Simulation summary

With DFT (PBEsol), we obtain for a neutral vacant Ni site in LaPd₈Ni₄ (space group I4/mmm) (26-atom simulation cell) (remark: doubtful: it relaxed to a cell whose proportions differ from the given one's by over 8%) a density of states within about 0.4 eV of the Fermi level of 1.312 states/eV per atom, a spin polarisation near the Fermi level of -36.66 %, a net spin moment of the cell of 7.21 μB and a largest spin moment on one atom of 0.747 μB. Calculations on a MgAgSn(110) slab (space group I4/mmm) (6.8 Å thick film) with DFT (r2SCAN) yield a density of states within about 0.2 eV of the Fermi level of 0.506 states/eV per atom.